Within PBE0-D3(BJ)/SMD//B3LYP-D4, the transformation of H3PO4 + Sn(OH)3(OSnF3) into SnF3(OP(O)(OH)2) + Sn(OH)4 with H2O as the solvent (undissociated molecules at 1 mol/L in pure water, no explicit solvent) (remark: checked against only a few measurements) is found to have a Gibbs free energy of reaction at 25 °C of 10.1 kJ mol⁻¹.
Within r2SCAN on HSE06 geometries, a H interstitial defect paired with substitutional Sn in Ge (at the measured lattice, charge 0, spin 1/2, about C3v symmetry, nucleus: Ge with 4 Ge at 2.44 to 2.45 Å and 1 H at 2.77 Å, 3.97 Å from the atom with the most spin, mean of 3 alike) (remark: this charge is never the stable one; sensitive to the k-mesh; the isotropic part lacks core polarization) is found to have an isotropic ⁷³Ge hyperfine constant of -24.1 MHz and a ⁷³Ge axial hyperfine parameter b (defined by A∥ = a + 2b) of -2.59 MHz.
Within hybrid DFT (HSE06), wurtzite ZnO with Y on 12.5% of the cation sites and compensating vacancies on 6.25% of the cation sites (stress-free, one quasi-random Zn39Y6O48 cell) (remark: this method missed its lab check) is found to have a calculated energy gap (counting any defect levels) of 2.39 eV.
Within r2SCAN+rVV10//rev-vdW-DF2, the reaction Si3H8* → SiH3SiH2* + SiH3* on Ru/Si-terminated CsCl-type RuSi(110) precovered with 3.1 PF3 per nm² (0.97 nm² cell) (remark: the same calculation in rev-vdW-DF2 missed its lab check on clean surfaces' barriers; an adsorbate has partly split; the saddle has no imaginary mode on a rigid slab; the barrier may be too low, as DFT didn't follow the whole path) is found to have an activation barrier for the back reaction starting from separately adsorbed products of 2.14 eV.
Within PBEsol on HSE06 geometries, Zn on the Ga site paired with Mg on the Ga site in beta-Ga2O3 [C2/m] (charge -1, spin 1/2, on the Ga site with 4 O at a mean 1.84 Å and the Ga site with 6 O at a mean 2.00 Å, about C1 symmetry, nucleus: Ga with 4 O at 1.83 to 1.86 Å, 3.3 Å from the atom with the most spin) (remark: the isotropic part lacks core polarization) is found to have a Fermi contact term for ⁶⁹Ga of -20.5 MHz and a ⁶⁹Ga anisotropic hyperfine parameter b (A∥ = a + 2b) of 0.68 MHz.
Within r2SCAN with half a core hole, an O atom (neighbours Ga at 1.80 Å (which has 4 O), Ga at 1.88 Å (4 O), In at 2.13 Å (5 O); 1.42 Å from the defect) at an O vacancy (charge +2; the missing O was bonded to 1 In and 2 Ga; nearest metals Ga at 1.7 Å, Ga at 1.9 Å, In at 2.2 Å, In at 3.2 Å and Ga at 3.5 Å) in amorphous In-Ga oxide (In:Ga = 1:2) (remark: such values missed their lab check; a learned potential made the glass) is found to have a chemical shift of the O K absorption edge onset vs. the same atom with the defect absent of 0.49 eV and an O K-edge absorption centroid shift relative to the same atom without the defect of -0.16 eV.
Within DFT (PBEsol), a single Co adatom on monolayer WSe2 under 1.5% of biaxial tension (remark: the same calculation in r2SCAN+rVV10 missed its lab check on metal adatoms; the adatom is metastable, as it's lower once it enters or rearranges the surface) is found to have an Eb of the adatom relative to the free atom (negative = bound) of -2.770 eV.
Within HSE06-D3//r2SCAN+rVV10, α-cristobalite SiO2(101) with 4.9 Cl per nm² and adsorbed PH3 (coverage 0.61 per nm², intact) (remark: not checked against measurements) is found to have an adsorption energy (negative if bound) of -0.28 eV.
tetragonal (P42/nmc) Hf0.5Zr0.5O2 with N on 3.12% of the anion sites and compensating vacancies on 1.56% of the O sites (clamped to the polar phase's (111) plane at +2% biaxial strain, in its own lowest orientation, one quasi-random Hf16Zr16O61N2 cell) was studied in r2SCAN+rVV10 (remark: the tetragonal cell is distorted, and is tetragonal only on average), where its volume/cation equals 33.88 Å^3 and its in-plane film stress, averaged over the two in-plane directions (tensile > 0) equals 3.2 GPa.
Within r2SCAN+rVV10//rev-vdW-DF2, the reaction CCCHO* → CCCO* + H* on Rh(100) (remark: not checked against measurements) is found to have a ΔEr (each adsorbed species calculated separately) of 0.14 eV.
SiH2Cl2 on PF3-covered, Si-terminated CoSi2(111) (PF3 coverage 1.8 nm⁻²) (1.12 nm² cell) was studied in rev-vdW-DF2, where its net Bader charge of the adsorbate equals -0.03 e, its change in surface work function after adsorption equals -0.19 eV and its largest harmonic frequency of the adsorbed species equals 2214 cm^-1.
An ordered monolayer of C6H6O (R-OH → RO* + ½ H2, R = phenyl) on bare Ag(111) was studied in optB88-vdW on rev-vdW-DF2 geometries (remark: not checked against measurements; a small difference, which magnifies errors), where its reaction energy per additional molecule as coverage goes from 3.47 to 3.97 nm⁻² (negative if favourable) equals -0.9 eV and its reaction energy per additional molecule as coverage goes from 3.97 to 4.63 nm⁻² (negative if favourable) equals -0.7 eV.
An O atom (bonded to 1 H at 0.98 Å, 1 Si at 1.67 Å and 1 Hf at 2.35 Å; bonded to the added H; 0.5 Å into the amorphous SiO2 from the interface) at an O vacancy with added 2 H (charge +4; 0.7 Å into the amorphous SiO2 from the interface) in a stack of layer of (100)-oriented o-Hf0.5Zr0.5O2 with an amorphous SiO2 underlayer was studied in r2SCAN ΔSCF on HSE06 geometries (remark: atoms' shifts narrowly missed their lab check; one small model of the interface; the alloy is an ordered stand-in; the passivant doesn't stay bonded at the defect), where its ΔEB(O 1s) relative to the same atom in the defect-free system equals 3.21 eV.
Within harmonic transition-state theory on r2SCAN+rVV10//rev-vdW-DF2, the reaction SiCl4* → SiCl3* + Cl* on Si-terminated PtSi(011) (axes b < a < c) precovered with 10.1 Pt per nm² (1.58 nm² cell) (remark: the same calculation in rev-vdW-DF2 missed its lab check on clean surfaces' barriers; the surface itself rearranges; an adsorbed state may be short-lived) is found to have a log10 of the backward rate constant in site⁻¹ s⁻¹ at 300 °C and unit coverages of -8.1.
Within DFT (r2SCAN), an O atom (bonded to 1 In and 2 Ga; 3.62 Å from the defect) at interstitial H (charge -1; as H on metal; nearest metals In at 1.8 Å, In at 2.0 Å, Ga at 2.8 Å, Ga at 2.8 Å and In at 3.2 Å) in amorphous indium gallium oxide with an atomic In:Ga ratio of 1:5 (remark: such values missed their lab check; a learned potential made the glass; usually not the lowest form at this charge; includes a lasting rearrangement of the glass) is found to have a C_Q (e²qQ/h) of ¹⁷O of 5.25 MHz and a quadrupolar asymmetry parameter ηQ of 0.43.
Within B3LYP-D4/C-PCM, the first transition state in the aqueous cleavage of the Ta-N bond of TaO(OH)2-NHTaO(OH)2 (a cluster model of the oxidised surface of a nitride of Ta) by H3PO4 (3 further explicit waters, etchant at 1 mol/L, a path on which the metal first binds the new group; at this point: Ta-O forms) is found to have an imaginary-mode frequency νi (magnitude) of 65 cm^-1.
Within HSE06 on r2SCAN geometries, an O atom (bonded to 2 In, 1 Ga and 1 Zn; to 1 In, 1 Ga and 1 Zn without the defect; 2.86 Å from the defect) at interstitial H (charge -1; as a hydroxyl; nearest metals Zn at 2.3 Å, Zn at 2.4 Å, Zn at 2.6 Å, Ga at 2.8 Å and Ga at 3.5 Å) in amorphous In-Ga-Zn oxide (In:Ga:Zn = 1:2:1) (remark: such values missed their lab check; a learned potential made the glass; metals trap two of the electrons, and in HSE06 such forms are almost never as stable as charge +1; includes a lasting rearrangement of the glass) is found to have a C_Q (e²qQ/h) of ¹⁷O of 3.50 MHz.
the reaction Hf(MeCp)(NH3)* → Hf(MeCp)* + NH3* on Hf/N-terminated HfN(100) was studied in optB88-vdW//rev-vdW-DF2 (remark: the same calculation in rev-vdW-DF2 missed its lab check), where its barrier height from the adsorbed reactant to the transition state equals 0.72 eV.
Within HISS, a Zr self-interstitial in baddeleyite (ZrO2) (net spin 1 μB at charge +3 and 0 μB at charge +2) (remark: the host also self-traps holes; such values missed their lab check) is found to have a full width at half maximum of the emission band at 0 K for hole capture at charge +2 of 0.49 eV.
Within DFT (r2SCAN), (10-10) cleavage through a layer of substitutional Si on N sites in hexagonal AlN [P6_3mc] (wurtzite structure, 1.62 Si per nm² or 1 per 4 primitive cells of the plane, neutral cell, cut between atomic planes 1.79 Å apart, with Al and N outermost on both sides) is found to have a cleavage stress σ at an opening of 0.25 Å (unrelaxed) of 34.2 GPa, a cleavage stress σ at an opening of 0.45 Å (unrelaxed) of 39.8 GPa, a cleavage stress σ at an opening of 0.65 Å (unrelaxed) of 37.5 GPa, a cleavage stress σ at an opening of 0.9 Å (unrelaxed) of 30.6 GPa, a cleavage stress σ at an opening of 1.4 Å (unrelaxed) of 16.2 GPa and a cleavage stress σ at an opening of 2.2 Å (unrelaxed) of 4.91 GPa.
the addition channel of the gas-phase RuO4 + GeH4 reaction leading to RuO2(GeH3O)(OH) was studied in transition-state theory with Eckart tunneling on r2SCAN-D4//ωB97X-D3(BJ) (remark: not checked against measurements; may be far slower at low pressure), where its log₁₀ of the rate coefficient in cm³ molecule⁻¹ s⁻¹ at 100 °C in the high-pressure limit equals -15.0, its log₁₀ of the rate coefficient in cm³ molecule⁻¹ s⁻¹ at 200 °C in the high-pressure limit equals -14.4, its log₁₀ of the rate coefficient in cm³ molecule⁻¹ s⁻¹ at 300 °C in the high-pressure limit equals -14.0 and its log₁₀ of the rate coefficient in cm³ molecule⁻¹ s⁻¹ at 400 °C in the high-pressure limit equals -13.7.
Within harmonic transition-state theory on r2SCAN+rVV10//rev-vdW-DF2, the dissociation of Si2Cl6* into SiCl2SiCl3* and Cl* on the Si-terminated (112) surface of tetragonal MoSi2 precovered with 16.9 Si/nm² (1.24 nm² cell) (remark: the same calculation in rev-vdW-DF2 missed its lab check on clean surfaces' barriers; the surface itself rearranges; the layer rearranges into a lower form than its reference; the layer has a lower arrangement that the search missed; counts from the reactant's rearranged layer; DFT didn't follow the whole path; may be too fast, as any rise to the separated fragments isn't counted) is found to have a log10 of the forward rate constant in s⁻¹ at 200 °C of 9.6, a log10 of the forward rate constant in s⁻¹ at 300 °C of 10.0 and a log10 of the forward rate constant in s⁻¹ at 400 °C of 10.3.
Ca on Hf's site next to a vacancy of O in monoclinic HfO2 [P21/c] (on the O site with 3 Hf neighbours at a mean 2.08 Å, net spin 1 μB at charge +1 and 0 μB at charge 0) was studied in HISS (remark: one charge is never the lowest (negative U); the host also self-traps holes; from an extrapolated curve; such barriers missed their lab check, and real ones can be far lower), where its height of the crossing point above the initial-state minimum in the configuration coordinate diagram, hole capture at q = 0 equals 0.02 eV and its hole capture barrier from Marcus theory (initial charge state 0) equals 0.02 eV.
A surface Al atom (bonded to 4 O, and to O of the adsorbate; 1.6 Å below the adsorbate-free surface's top heavy atom) beside intact adsorbed acetic acid on OH-terminated α-Al2O3(0001) with terminal and bridging OH densities of 5.1 and 5.1 nm⁻², respectively (coverage 0.73 per nm²) was studied in HSE06 ΔSCF on r2SCAN+rVV10 geometries (remark: a bond of the surface opens), where its Al 2p3/2 chemical shift referenced to the substrate's own Al 2p3/2 line equals 0.76 eV.